Calculated properties

| compound | space group | method | remark | result |
|---|---|---|---|---|
| SiGe | #156 | DFT (LDA) | - | G_Hill 56.86 GPa; polycrystalline Young's modulus (Hill) 139.4 GPa; elastic modulus C11 168.2 GPa; elastic modulus C12 50.05 GPa; elastic modulus C13 34.34 GPa |
| La2MnAlO6 | #123 | CHGNet 0.3.0 (machine-learned potential) | - | G_Hill 69.70 GPa; polycrystalline Young's modulus (Hill) 185.6 GPa; elastic modulus C11 270.1 GPa; elastic modulus C12 136.1 GPa; elastic modulus C13 150.3 GPa; elastic modulus C33 236.1 GPa |
| LuGaGe | #187 | MACE-MPA-0 (machine-learned potential) | - | G_Hill 32.17 GPa; polycrystalline Young's modulus (Hill) 84.44 GPa; elastic modulus C11 103.7 GPa; elastic modulus C12 67.27 GPa; elastic modulus C13 50.28 GPa; elastic modulus C33 133.1 GPa |
| WMoO6 | #4 | PET-MAD-S 1.6 (machine-learned potential) | - | G_Hill 47.41 GPa; polycrystalline Young's modulus (Hill) 115.6 GPa |
| RbLaHf2O6 | #123 | SevenNet-l3i5 (machine-learned potential) | - | G_Hill 89.90 GPa; polycrystalline Young's modulus (Hill) 228.1 GPa; elastic modulus C11 301.4 GPa; elastic modulus C12 77.44 GPa; elastic modulus C13 95.88 GPa; elastic modulus C33 344.8 GPa |
| InGa3Sb4 | #6 | DFT-PBE | doubtful | G_Hill 24.07 GPa; polycrystalline Young's modulus (Hill) 60.66 GPa; νH 0.260; HV (empirical estimate) 3.635 GPa; longitudinal sound speed in the polycrystalline material 3.731 km/s; shear sound speed (polycrystalline) 2.125 km/s |
| antiperovskite Mn3PdN | #221 | PET-OMat-S (machine-learned potential) | not the ground state | G_Hill 40.49 GPa; polycrystalline Young's modulus (Hill) 111.9 GPa; elastic modulus C11 211.1 GPa; elastic modulus C12 131.1 GPa; elastic modulus C44 40.80 GPa; νH 0.382 |
| In2GaAs3 | #8 | MACE-MPA-0 (machine-learned potential) | - | G_Hill 24.61 GPa; polycrystalline Young's modulus (Hill) 64.01 GPa; νH 0.301; HV (empirical estimate) 3.716 GPa; longitudinal sound speed in the polycrystalline material 4.066 km/s; shear sound speed (polycrystalline) 2.171 km/s |